Calculated properties

* clean C54-TiSi₂(001), inhibitor layer of bis(dimethylamino)dimethylsilane (bound by SiMe2(NMe2)2 → SiC4H12N* + C2H6N*), 1.57 nm² cell, 0.6 molecules per nm²: r2SCAN+rVV10 (remark: the slab has a lower form) mean length of the Si-Si bonds to the surface 2.36 Å, mean length of the N-Ti bonds to the surface 2.28 Å, mean Bader charge of a molecule's largest adsorbed fragment -0.20 e, change in the cell's dipole moment from the uninhibited surface (positive if its positive end points outward) 0.49 e Å